{"compound": "Ag2Zn2InGaS6", "space_group": "P1", "method": "PET-OMAD-S (machine-learned potential)", "polycrystalline shear wave velocity [km/s]": 2.179, "Debye temperature derived from elastic moduli [K]": 263.3}
{"compound": "Ba-Sr-Au compound Ba₄SrAu₅", "space_group": "#123", "system": "(110) surface plane, 11.0 Å film", "method": "HSE", "work function φ [eV]": 2.33}
{"compound": "Sn₃Mg₄Ge₃O₁₆", "space_group": "#156", "system": "neutral Mg vacancy (site 1 of 4), 26-atom cell", "method": "HSE", "theoretical maximum bandgap in the neighbourhood of the Fermi energy [eV]": 2.899, "theoretical highest occupied to lowest unoccupied eigenvalue gap [eV]": 0.000, "net spin magnetization integrated over the cell [Bohr magnetons]": 2, "maximum atom-resolved spin moment [Bohr magnetons]": 0.560}
{"compound": "InGaAl3P5", "space_group": "Cm", "method": "WC", "theoretical maximum bandgap in the neighbourhood of the Fermi energy [eV]": 1.034, "theoretical highest occupied to lowest unoccupied eigenvalue gap [eV]": 1.034}
{"compound": "V-Ga compound VGa₃", "space_group": "#139", "system": "Sn-for-Ga substitution (site 2 of 2), 1 in 27", "method": "GGA-PBEsol", "energy of substitution [eV]": 1.11}
{"compound": "Zr-Nb-In compound Zr₂NbIn", "space_group": "#123", "system": "(110) surface plane, 9.9 Å film", "method": "HSE12s+SOC", "DOS near EF (about ±0.2 eV) [states/eV per atom]": 1.104}
{"compound": "V-Ru compound V₇Ru", "space_group": "#139", "method": "HSE12", "theoretical bandgap energy [eV]": 0.00}
{"compound": "Ca-Y-Au-Ag compound CaYAuAg", "space_group": "#216", "system": "(110) surface plane, 10.1 Å film", "method": "rMS-RPBEl", "theoretical bandgap energy [eV]": 0.00}
{"compound": "NbSi₄C₅", "space_group": "#119", "system": "neutral Si vacancy (site 2 of 2), 50-atom cell, from the pure elements", "method": "HSE", "remark": "doubtful: it includes the strain energy of another functional's geometry", "E_form [eV]": 4.28}
{"compound": "Rh-Ga-Al compound Rh₃Ga₂Al₂", "space_group": "#166", "system": "(0001) surface plane, 20.2 Å film", "method": "r2SCAN+SOC", "DOS near EF (about ±0.2 eV) [states/eV per atom]": 0.459}
{"compound": "CuFeSb", "space_group": "P4/nmm", "system": "(100) surface, 5.8 Å film", "method": "GGA-PBEsol", "magnetic moment per atom [μB per atom]": 0.79}
{"compound": "Ru4Ir5", "space_group": "I4/mmm", "system": "neutral Ir vacancy (next to 6 Ir and 6 Ru), 27-atom cell", "method": "HSE", "DOS near EF (about ±0.4 eV) [states/eV per atom]": 0.747}
{"compound": "stannite HgCu₂SiTe₄", "system": "Re-for-Hg substitution, 1 in 5", "method": "MVS", "remark": "doubtful: the moment doesn't fit the electron count, so bands are partly filled on this k-mesh", "net spin magnetization integrated over the cell [Bohr magnetons]": 0.748, "maximum atom-resolved spin moment [Bohr magnetons]": 0.322}
{"compound": "Mg-Pd-Sn compound Mg₂Pd₄Sn₃", "space_group": "#12", "system": "(110) surface plane, 7.8 Å film", "method": "GGA-PBEsol", "DOS near EF (about ±0.2 eV) [states/eV per atom]": 0.427}
{"compound": "PbGe₂Br₆", "space_group": "#166", "system": "neutral Ge on the Pb site, 36-atom cell", "method": "GW (G₀W₀@PBEsol)", "remark": "doubtful: the cells may differ in a second way, such as a distortion that only some of them made, so their differences needn't come from the stated change", "theoretical maximum bandgap in the neighbourhood of the Fermi energy [eV]": 3.038, "theoretical highest occupied to lowest unoccupied eigenvalue gap [eV]": 3.038}
{"compound": "Pb₄SrSeS₄", "space_group": "#44", "method": "HSE", "theoretical bandgap energy [eV]": 1.46}
{"compound": "scandium titanium arsenide Sc₅TiAs₆", "space_group": "#12", "system": "(010) surface plane, 17.0 Å film", "method": "GGA-PBEsol", "work function φ [eV]": 3.91}
{"compound": "CoCu", "space_group": "R-3m", "system": "(10-11) surface, 4.3 Å film", "method": "HSE", "remark": "doubtful: the run may have ended in a false, metastable or unconverged electronic or spin state", "DOS near EF (about ±0.2 eV) [states/eV per atom]": 0.269, "spin polarisation near the Fermi level [%]": -12.92, "maximum atom-resolved spin moment [Bohr magnetons]": 2.137}
{"compound": "Mg-Fe-Cu-In compound Mg₂FeCu₇In₂", "space_group": "#35", "system": "close pair", "method": "HSE12s", "DOS near EF (about ±0.4 eV) [states/eV per atom]": 0.335, "spin polarisation near the Fermi level [%]": -1.09, "net spin magnetization integrated over the cell [Bohr magnetons]": 5.766, "maximum atom-resolved spin moment [Bohr magnetons]": 3.280}
{"compound": "Y5TeSe5", "space_group": "P-1", "system": "neutral Y vacancy (site 2 of 3), 33-atom cell, from the pure elements", "method": "GGA-PBEsol", "E_form [eV]": 1.96}
{"compound": "Ni-Cu compound Ni₇Cu₃", "space_group": "#12", "system": "(100) surface plane, 12.3 Å film", "method": "GGA-PBEsol", "DOS near EF (about ±0.2 eV) [states/eV per atom]": 1.413, "spin polarisation near the Fermi level [%]": -68.56, "maximum atom-resolved spin moment [Bohr magnetons]": 0.651}
{"compound": "Ti4IrCu", "space_group": "P4/mmm", "system": "(110) surface, 4.2 Å film", "method": "GGA-PBEsol", "γ_surf [J/m^2]": 2.20}
{"compound": "zirconium tin selenide ZrSn₃Se₈", "space_group": "#10", "system": "ultrathin sheet, 1 layer", "method": "rVV10", "work function φ [eV]": 5.98}
{"compound": "barium platinum bismuth oxide BaPtBiO₆", "space_group": "#149", "system": "neutral Pt interstitial, 27-atom cell", "method": "HSE03+SOC", "DOS near EF (about ±0.4 eV) [states/eV per atom]": 0.252}